Within GGA-PBEsol, AlPd3PtCo3 (C2/c) is found to have a mean distance from the Co site to its 12 nearest neighbours of 2.645 Å. Within GGA-PBEsol, Co4Pd4Fe (C2/m) is found to have a mean distance from the Co site to its 12 nearest neighbours of 2.598 Å. Within GGA-PBEsol, GaPd8Co2 (C2/m) is found to have a mean distance from the Co site to its 12 nearest neighbours of 2.659 Å. Within GGA-PBEsol, Pt3Fe8Co (P2/m) is found to have a mean distance from the Co site to its 12 nearest neighbours of 2.575 Å. Within r²SCAN, Cu11Co (C2/m) is found to have a mean distance from the Co site to its 12 nearest neighbours of 2.533 Å. Within GGA-PBEsol, Pd2Co2Fe7Mn3 (P4mm) (remark: doubtful) is found to have a mean distance from the Co site to its 12 nearest neighbours of 2.478 Å. Within GGA-PBEsol, Co3PtFe4 (C2/m) is found to have a mean distance from the Co site to its 12 nearest neighbours of 2.521 Å. CoMo5 (C2/m) was studied in r²SCAN, where its mean distance from the Co site to its 12 nearest neighbours equals 2.688 Å. Within r²SCAN, CoPtPdNi (P2/m) is found to have a mean distance from the Co site to its 12 nearest neighbours of 2.659 Å. Ni5Pt4Co2Fe2 (Cm) was studied in r²SCAN, where its mean distance from the Co site to its 12 nearest neighbours equals 2.596 Å.